First-principles data

Si dangling bond back-bonded to two Si and one O near the HfSiO4/Si(001) interface (0.7 Å into the Si from interface 1, the upper (001) face of Si against HfSiO4, total charge 0, reaction: Si-H → H in one of that atom's back bonds) was studied in r2SCAN + transition-state theory with a kT/h prefactor (remark: one path at one site in one model; the same calculation in HSE06 missed its lab check), where its order of magnitude, log10(k/s⁻¹), of the forward rate with zero-point vibrational energy correction at 125 °C equals -11.4 and its order of magnitude, log10(k/s⁻¹), of the forward rate with zero-point vibrational energy correction at 400 °C equals -1.2.
Within HSE06, a nearest-neighbor Fe_Ga–O_N pair in GaN (charge 0, spin 2, about Cs symmetry, nucleus: Ga with 4 N at 1.91 to 1.96 Å, 3.2 Å from the atom with the most spin, mean of 2 alike) is found to have a ⁶⁹Ga quadrupolar coupling constant CQ of -9.56 MHz, an electric field gradient asymmetry parameter of 0.55, a local spin population from Voronoi analysis of 0.008 electrons, a site-projected net spin of s character (PAW sphere) of 0.002 electrons, a site-projected net spin of p character (PAW sphere) of 0.003 electrons and a d-projected spin magnetization within the atom's PAW sphere of 0.003 electrons.